Calculated properties

Compound & Space group & Case & Method & Result \\
\hline
TiWO5 & Amm2 & (010) plane strained biaxially by -3%, remaining dimensions unchanged & DFT (PBEsol) & near-Fermi-level density of states (DOS, window half-width ≈ 0.2 eV) 0.095 states/eV per atom; energy difference ΔE with respect to the unstrained lattice 41.79 meV/atom; average in-plane stress (tensile positive) -17.65 GPa \\
ordered MgS0.25Se0.5Te0.25 & C222 & atomic ordering with C222 symmetry & SevenNet-l3i5 (machine-learned potential) & formation energy -1.18 eV atom⁻¹ \\